First-principles data

Calculations on monoclinic C9H9ClO3 in P21 with r2SCAN+D3(BJ) (remark: without LO-TO splitting) yield a highest zone-center phonon of 3218 cm⁻¹.
Calculations on trigonal Gd2S2Te in P-3m1 with r2SCAN (remark: without LO-TO splitting) yield a highest zone-center phonon of 273 cm⁻¹.
Calculations on monoclinic Nb2V2B3 in C2/m with MACE-MPA-0 (machine-learned potential) (remark: without LO-TO splitting) yield a highest zone-center phonon of 628 cm⁻¹.
With PBEsol, we obtain for tetragonal Ti2WP2 in P4/mbm (remark: without LO-TO splitting) a highest zone-center phonon of 409 cm⁻¹.
With HSE06, we obtain for tetragonal RuAl2B2 in P4/mbm (remark: without LO-TO splitting) a highest zone-center phonon of 901 cm⁻¹.
With PET-OMat-S (machine-learned potential), we obtain for rhombohedral H4MnP3NS6 in R3 (remark: without LO-TO splitting) a highest zone-center phonon of 3295 cm⁻¹.
With PET-MAD-S 1.6 (machine-learned potential), we obtain for SrPtSn2 in Cmcm (remark: without LO-TO splitting) a highest zone-center phonon of 191 cm⁻¹.
With SevenNet-l3i5 (machine-learned potential), we obtain for tetragonal AuScTe2 in I-42d (remark: without LO-TO splitting) a highest zone-center phonon of 211 cm⁻¹.
Calculations on orthorhombic Rb2TlBr3 in Immm with PET-OMat-S (machine-learned potential) (remark: without LO-TO splitting) yield a highest zone-center phonon of 89 cm⁻¹.
With PBEsol, we obtain for tetragonal Zn2SiO4 in I4/mmm (remark: without LO-TO splitting) a highest zone-center phonon of 862 cm⁻¹.
Calculations on hexagonal In2HfC in P63/mmc with BEEF-vdW (remark: without LO-TO splitting) yield a highest zone-center phonon of 370 cm⁻¹.
Calculations on monoclinic Cs2SnF2Br4 in C2/m with SevenNet-0+D3(BJ) (machine-learned potential) (remark: without LO-TO splitting) yield a highest zone-center phonon of 445 cm⁻¹.
With PBEsol, we obtain for hexagonal Zr4PbC2Se in P-6m2 (remark: without LO-TO splitting) a highest zone-center phonon of 567 cm⁻¹.
Calculations on monoclinic Ni3AgCu4 in P2/m with PET-OMat-S (machine-learned potential) (remark: without LO-TO splitting) yield a highest zone-center phonon of 277 cm⁻¹.
With MACE-MPA-0 (machine-learned potential), we obtain for Mg2La3AlO8 in Amm2 (remark: without LO-TO splitting) a highest zone-center phonon of 702 cm⁻¹.
With PBEsol, we obtain for trigonal CsSnSbBr6 in P312 (remark: without LO-TO splitting) a highest zone-center phonon of 172 cm⁻¹.
With PET-OMat-S+D3(BJ) (machine-learned potential), we obtain for C2H3P in Cmc21 (at 4.5 GPa) (remark: doubtful: it relaxed to a cell whose proportions differ from the given one's by over 8%; without LO-TO splitting) a highest zone-center phonon of 2973 cm⁻¹.
Calculations on tetragonal HfIr5Sn4 in P4/mmm with PET-OMat-S (machine-learned potential) (remark: without LO-TO splitting) yield a highest zone-center phonon of 169 cm⁻¹.
Calculations on orthorhombic KTlCdZrS4 in I222 with PET-OMat-S+D3(BJ) (machine-learned potential) (remark: without LO-TO splitting) yield a highest zone-center phonon of 347 cm⁻¹.
Calculations on hexagonal UHg2 in P6/mmm (biaxially strained by +1.2% in the (0001) plane) with PBEsol (remark: without LO-TO splitting) yield a highest zone-center phonon of 112 cm⁻¹.
With Stillinger-Weber (force field), we obtain for Zn3Hg2Se5 in R3m (remark: without LO-TO splitting) a highest zone-center phonon of 326 cm⁻¹.
Calculations on tetragonal ZnY2GeN4 in I-42m with HSE06 (remark: without LO-TO splitting) yield a highest zone-center phonon of 699 cm⁻¹.
With EAM (force field), we obtain for tetragonal Pt2Cu3 in I4/mmm (remark: doubtful: it relaxed to a cell whose proportions differ from the given one's by over 8%; without LO-TO splitting) a highest zone-center phonon of 254 cm⁻¹.
With SevenNet-0 (machine-learned potential), we obtain for hexagonal VZn3 in P63/mmc (remark: without LO-TO splitting) a highest zone-center phonon of 195 cm⁻¹.
Calculations on Hf2Ru2SiGe3 in Amm2 with PET-OMat-S (machine-learned potential) (remark: without LO-TO splitting) yield a highest zone-center phonon of 390 cm⁻¹.
Calculations on CaAsF in Cmcm with PBEsol (remark: without LO-TO splitting) yield a highest zone-center phonon of 333 cm⁻¹.
Calculations on K2TeCl4Br2 in I4/mmm with PBEsol (remark: without LO-TO splitting) yield a highest zone-center phonon of 276 cm⁻¹.
Calculations on trigonal AuPd2SnBi in P3m1 with PBEsol (remark: without LO-TO splitting) yield a highest zone-center phonon of 183 cm⁻¹.
With MACE-MPA-0 (machine-learned potential), we obtain for rhombohedral BaLa2SnO6 in R-3 (remark: without LO-TO splitting) a highest zone-center phonon of 559 cm⁻¹.
Calculations on tetragonal Mg4BiSe2Cl in I4/mmm with MACE-MPA-0 (machine-learned potential) (remark: without LO-TO splitting) yield a highest zone-center phonon of 257 cm⁻¹.
Calculations on cubic LiHfRhPb in F-43m with PET-OMat-S (machine-learned potential) (remark: without LO-TO splitting) yield a highest zone-center phonon of 354 cm⁻¹.
With MACE-MPA-0 (machine-learned potential), we obtain for Hg2PbS3 in P-3m1 (remark: without LO-TO splitting) a highest zone-center phonon of 221 cm⁻¹.